{"compound": "Mo(110), with half a layer of O in threefold hollows (2×1)", "system": "reaction BuSH → SBu* + H* (by S-H scission, with the H going to the surface's O; BuSH = butanethiol), 1.12 nm² cell", "method": "optB88-vdW//r2SCAN+rVV10", "remark": "not checked against measurements", "reaction energy to the adsorbed products, relative to the separated reactants [eV]": -1.65}
{"compound": "bare Ru(0001)", "system": "reaction [C2H5O]* + Hf(NEtMe)4 → NEtMe* + [C2H5O]Hf(NEtMe)3 (Hf(NEtMe)4 = tetrakis(ethylmethylamido)hafnium) at a full inhibitor layer of ethanol (bound by EtOH → C2H5O* + ½ H2; 5.7 per nm²), less one molecule per cell,, 1.57 nm² cell", "method": "rev-vdW-DF2//r2SCAN+rVV10", "remark": "not checked against measurements; the separated products may be too high", "reaction energy from the separated reactants to the separated products [eV]": 0.68}
{"compound": "surface reaction CH3CH* → CH2CH* + H* on the Si-terminated MnP-type RhSi(011) surface (axes b < a < c)", "method": "r2SCAN+rVV10//rev-vdW-DF2", "remark": "not checked against measurements", "ΔE of reaction with adsorbates at infinite separation [eV]": 0.22}
{"compound": "elementary step CH3CH2C(O)CHCHCHCH* + O* → CH3CH2C(O)CCHCHCH* + OH* on Co(0001)", "method": "rev-vdW-DF2", "remark": "not checked against measurements", "ΔE of reaction with adsorbates at infinite separation [eV]": 0.15}